Calculated properties

Calculations on the (111) face of YSc7O12 (yttrium scandium oxide) (space group C2/c, monoclinic) with r2SCAN yield an adsorption energy of the undissociated H2 molecule with the r²SCAN meta-GGA of -0.14 eV. With r²SCAN+rVV10, we obtain for the (1-30) face of LiZn3InS5 (lithium zinc indium sulfide) (space group P1, triclinic) a surface energy σ of 0.73 J m⁻². With r2SCAN, we obtain for the (001) face of ThRu2P2 (thorium ruthenium phosphide) (space group Pnma, orthorhombic) a surface energy σ of 1.65 J m⁻². Calculations on the (010) surface of Sr2MgSbO5F (space group Pc) with r2SCAN yield a surface energy σ of 1.32 J m⁻².